At the DFT (r2SCAN) level, a Zn atom (bonded to 4 O; 2.69 Å from the defect) at an O vacancy with one H 2.5 Å away (charge -1; as H on metal; the missing O was bonded to 1 In and 3 Zn; the metals nearest to the vacant site are In at 1.6 Å, Zn at 1.8 Å, Zn at 1.8 Å, Zn at 2.1 Å and In at 3.4 Å) in amorphous In-Zn oxide (In:Zn = 1:2) (remark: such values missed their lab check; a learned potential made the glass; it may ionize in a larger cell; metals trap two of the electrons, and in HSE06 such forms are almost never as stable as charge +1) shows a nuclear quadrupole coupling constant C_Q of ⁶⁷Zn of -13.5 MHz and a η_Q of 0.64.
According to r²SCAN+rVV10//rev-vdW-DF2, AlBr adsorbate on D0₂₃-type ZrAl3(110), Al termination (remark: the same calculation in rev-vdW-DF2 missed its lab check; some starts fell apart, so it may be short-lived) has an adsorption energy, with more negative values meaning stronger binding of -2.38 eV and a formation energy relative to Al(s), HBr(g) and H2(g) of -1.63 eV.